Relaxed structures from a DFT study of CH2OH adsorbed on Si-terminated ZrSi2(021) (axes c < a < b)

They can include metastable forms and reference structures, such as a clean host or a free molecule. Learned potentials proposed many of the starting structures, and made any amorphous part.

A slab (CH3OSi36Zr18), relaxed in rev-vdW-DF2 with the first 30 atoms held:
59
Lattice="9.9472 0 0 -3.7619 9.2084 0 0 0 25" pbc="T T F"
Si 2.498 0.55 6
Si 4.559 3.619 6
Si 6.621 6.689 6
Si 7.399 1.712 6.352
Si -0.487 4.781 6.352
Si 1.575 7.851 6.352
Zr 9.669 0.187 7.045
Zr 1.783 3.256 7.045
Zr 3.845 6.326 7.045
Zr 4.782 1.242 7.301
Zr 6.844 4.311 7.301
Zr -1.041 7.381 7.301
Si -0.833 2.787 7.994
Si 1.229 5.856 7.994
Si 3.291 8.926 7.994
Si 2.007 0.879 8.345
Si 4.068 3.949 8.345
Si 6.13 7.018 8.345
Si 5.917 2.707 9.291
Si -1.969 5.777 9.291
Si 0.093 8.846 9.291
Si 8.756 0.8 9.642
Si 0.871 3.869 9.642
Si 2.932 6.939 9.642
Zr 3.141 2.345 10.335
Zr 5.202 5.414 10.335
Zr -2.683 8.484 10.335
Zr 6.14 0.33 10.591
Zr 8.202 3.4 10.591
Zr 0.316 6.469 10.591
Si 0.514 1.891 11.273
Si 2.567 4.946 11.274
Si 4.624 8.027 11.291
Si -2.452 6.104 11.631
Si 5.402 3.037 11.655
Si -0.41 9.197 11.654
Si 7.244 1.805 12.584
Si -0.637 4.887 12.59
Si 1.424 7.96 12.579
Si 2.282 2.92 13.021
Si 4.314 5.988 13.023
Si -3.55 9.083 13.024
Zr 4.577 1.378 13.647
Zr 6.646 4.431 13.59
Zr -1.219 7.523 13.598
Zr -0.377 2.49 13.858
Zr 1.684 5.549 13.866
Zr 3.725 8.642 13.906
Si 6.079 7.032 14.368
Si 3.897 4.05 14.547
Si 1.834 0.995 14.555
Si 7.028 2.016 14.917
Si -0.862 5.037 14.927
Si 1.192 8.081 14.915
O 4.478 8.484 16.118
C 5.492 7.423 16.169
H 8.655 0.145 16.305
H 4.998 6.544 16.611
H 6.317 7.734 16.826

A slab (CH3OSi36Zr18), relaxed in rev-vdW-DF2 with the first 30 atoms held:
59
Lattice="9.9472 0 0 -3.7619 9.2084 0 0 0 25" pbc="T T F"
Si 2.498 0.55 6
Si 4.559 3.619 6
Si 6.621 6.689 6
Si 7.399 1.712 6.352
Si -0.487 4.781 6.352
Si 1.575 7.851 6.352
Zr 9.669 0.187 7.045
Zr 1.783 3.256 7.045
Zr 3.845 6.326 7.045
Zr 4.782 1.242 7.301
Zr 6.844 4.311 7.301
Zr -1.041 7.381 7.301
Si -0.833 2.787 7.994
Si 1.229 5.856 7.994
Si 3.291 8.926 7.994
Si 2.007 0.879 8.345
Si 4.068 3.949 8.345
Si 6.13 7.018 8.345
Si 5.917 2.707 9.291
Si -1.969 5.777 9.291
Si 0.093 8.846 9.291
Si 8.756 0.8 9.642
Si 0.871 3.869 9.642
Si 2.932 6.939 9.642
Zr 3.141 2.345 10.335
Zr 5.202 5.414 10.335
Zr -2.683 8.484 10.335
Zr 6.14 0.33 10.591
Zr 8.202 3.4 10.591
Zr 0.316 6.469 10.591
Si 0.505 1.876 11.274
Si 2.563 4.958 11.291
Si 4.638 8.03 11.273
Si 5.434 3.035 11.631
Si -2.472 6.128 11.654
Si -0.421 9.176 11.655
Si 7.248 1.817 12.591
Si -0.637 4.891 12.579
Si 1.421 7.944 12.584
Si 2.252 2.919 13.023
Si 4.336 6.014 13.024
Si -3.542 9.059 13.02
Zr 4.585 1.361 13.591
Zr 6.667 4.453 13.598
Zr -1.247 7.517 13.648
Zr -0.378 2.48 13.866
Zr 1.663 5.572 13.906
Zr 3.747 8.629 13.859
Si 4.018 3.964 14.367
Si 1.835 0.981 14.547
Si 5.959 7.135 14.555
Si 7.024 1.968 14.928
Si -0.869 5.012 14.915
Si 1.204 8.155 14.917
O 2.413 5.413 16.119
C 3.431 4.354 16.169
H 2.825 6.284 16.308
H 2.939 3.475 16.613
H 4.256 4.668 16.826

A slab (CH3OSi36Zr18), relaxed in rev-vdW-DF2 with the first 30 atoms held:
59
Lattice="9.9472 0 0 -3.7619 9.2084 0 0 0 25" pbc="T T F"
Si 2.498 0.55 6
Si 4.559 3.619 6
Si 6.621 6.689 6
Si 7.399 1.712 6.352
Si -0.487 4.781 6.352
Si 1.575 7.851 6.352
Zr 9.669 0.187 7.045
Zr 1.783 3.256 7.045
Zr 3.845 6.326 7.045
Zr 4.782 1.242 7.301
Zr 6.844 4.311 7.301
Zr -1.041 7.381 7.301
Si -0.833 2.787 7.994
Si 1.229 5.856 7.994
Si 3.291 8.926 7.994
Si 2.007 0.879 8.345
Si 4.068 3.949 8.345
Si 6.13 7.018 8.345
Si 5.917 2.707 9.291
Si -1.969 5.777 9.291
Si 0.093 8.846 9.291
Si 8.756 0.8 9.642
Si 0.871 3.869 9.642
Si 2.932 6.939 9.642
Zr 3.141 2.345 10.335
Zr 5.202 5.414 10.335
Zr -2.683 8.484 10.335
Zr 6.14 0.33 10.591
Zr 8.202 3.4 10.591
Zr 0.316 6.469 10.591
Si 0.501 1.888 11.291
Si 2.576 4.961 11.273
Si 4.628 8.015 11.274
Si -0.39 9.174 11.631
Si 5.414 3.058 11.654
Si -2.483 6.107 11.655
Si 7.248 1.821 12.579
Si -0.641 4.874 12.584
Si 1.425 7.956 12.591
Si 2.274 2.944 13.024
Si 4.344 5.989 13.02
Si -3.571 9.058 13.023
Zr 4.605 1.384 13.598
Zr 6.639 4.447 13.647
Zr -1.239 7.5 13.591
Zr -0.399 2.503 13.906
Zr 1.685 5.559 13.858
Zr 3.746 8.619 13.867
Si 1.956 0.894 14.369
Si 5.959 7.119 14.547
Si 3.897 4.065 14.555
Si 7.016 1.942 14.915
Si -0.858 5.086 14.917
Si 1.2 8.107 14.928
O 0.354 2.347 16.119
C 1.367 1.284 16.169
H 0.77 3.217 16.303
H 0.87 0.406 16.609
H 2.191 1.592 16.829

A slab (CH3OSi36Zr18), relaxed in rev-vdW-DF2 with the first 30 atoms held:
59
Lattice="9.9472 0 0 -3.7619 9.2084 0 0 0 25" pbc="T T F"
Si 2.498 0.55 6
Si 4.559 3.619 6
Si 6.621 6.689 6
Si 7.399 1.712 6.352
Si -0.487 4.781 6.352
Si 1.575 7.851 6.352
Zr 9.669 0.187 7.045
Zr 1.783 3.256 7.045
Zr 3.845 6.326 7.045
Zr 4.782 1.242 7.301
Zr 6.844 4.311 7.301
Zr -1.041 7.381 7.301
Si -0.833 2.787 7.994
Si 1.229 5.856 7.994
Si 3.291 8.926 7.994
Si 2.007 0.879 8.345
Si 4.068 3.949 8.345
Si 6.13 7.018 8.345
Si 5.917 2.707 9.291
Si -1.969 5.777 9.291
Si 0.093 8.846 9.291
Si 8.756 0.8 9.642
Si 0.871 3.869 9.642
Si 2.932 6.939 9.642
Zr 3.141 2.345 10.335
Zr 5.202 5.414 10.335
Zr -2.683 8.484 10.335
Zr 6.14 0.33 10.591
Zr 8.202 3.4 10.591
Zr 0.316 6.469 10.591
Si 0.503 1.892 11.291
Si 2.577 4.962 11.274
Si 4.629 8.017 11.273
Si -0.393 9.169 11.631
Si 5.417 3.058 11.655
Si -2.484 6.109 11.654
Si 7.254 1.82 12.585
Si -0.645 4.879 12.579
Si 1.42 7.95 12.591
Si 2.273 2.95 13.024
Si 4.345 5.991 13.02
Si -3.566 9.059 13.023
Zr 4.597 1.38 13.591
Zr 6.64 4.45 13.647
Zr -1.24 7.491 13.597
Zr -0.406 2.492 13.907
Zr 1.685 5.551 13.866
Zr 3.737 8.615 13.858
Si 1.973 0.919 14.368
Si 3.91 4.069 14.547
Si 5.957 7.133 14.555
Si 6.976 1.94 14.917
Si -0.845 5.049 14.915
Si 1.196 8.101 14.928
O 0.024 1.854 16.117
C 1.385 1.304 16.17
H 9.317 1.149 16.311
H 2.016 2.083 16.624
H 1.397 0.415 16.818

A slab (CH3OSi36Zr18), relaxed in rev-vdW-DF2 with the first 30 atoms held:
59
Lattice="9.9472 0 0 -3.7619 9.2084 0 0 0 25" pbc="T T F"
Si 2.498 0.55 6
Si 4.559 3.619 6
Si 6.621 6.689 6
Si 7.399 1.712 6.352
Si -0.487 4.781 6.352
Si 1.575 7.851 6.352
Zr 9.669 0.187 7.045
Zr 1.783 3.256 7.045
Zr 3.845 6.326 7.045
Zr 4.782 1.242 7.301
Zr 6.844 4.311 7.301
Zr -1.041 7.381 7.301
Si -0.833 2.787 7.994
Si 1.229 5.856 7.994
Si 3.291 8.926 7.994
Si 2.007 0.879 8.345
Si 4.068 3.949 8.345
Si 6.13 7.018 8.345
Si 5.917 2.707 9.291
Si -1.969 5.777 9.291
Si 0.093 8.846 9.291
Si 8.756 0.8 9.642
Si 0.871 3.869 9.642
Si 2.932 6.939 9.642
Zr 3.141 2.345 10.335
Zr 5.202 5.414 10.335
Zr -2.683 8.484 10.335
Zr 6.14 0.33 10.591
Zr 8.202 3.4 10.591
Zr 0.316 6.469 10.591
Si 0.504 1.886 11.26
Si 2.577 4.963 11.271
Si 4.628 8.015 11.273
Si -0.397 9.175 11.647
Si 5.413 3.054 11.66
Si -2.483 6.115 11.664
Si 7.245 1.82 12.585
Si -0.645 4.885 12.584
Si 1.419 7.957 12.594
Si 2.285 2.957 12.995
Si 4.344 5.997 13.014
Si -3.569 9.048 13.011
Zr 4.592 1.389 13.633
Zr 6.64 4.449 13.648
Zr -1.243 7.499 13.636
Zr -0.381 2.486 13.829
Zr 1.683 5.554 13.86
Zr 3.744 8.62 13.866
Si 1.901 0.954 14.396
Si 3.907 4.074 14.54
Si 5.955 7.123 14.553
Si 7.04 1.948 14.923
Si -0.835 5.018 14.925
Si 1.212 8.096 14.933
H 0.009 2.02 15.968
C 1.055 1.56 16.059
H 2.238 3.116 16.324
H 0.831 0.645 16.634
O 1.855 2.391 16.868
